- Bi/NiSi(010) (single adatom, clean surface, Pnma setting with b shortest): r2SCAN+rVV10 (remark: probably depends on the cell's size; the thin slab distorts; the surface is metastable, as it has a lower form) dTS(ad–Si), shortest, lowest-barrier hop 2.62 angstrom, transition-state height above the clean surface's topmost atom, for the lowest-barrier hop 2.05 angstrom, Bader charge at the saddle point for the most favorable hop 0.07 e, magnitude of the adatom's Hirshfeld spin moment at the transition state of the lowest-barrier hop 0.00 Bohr magnetons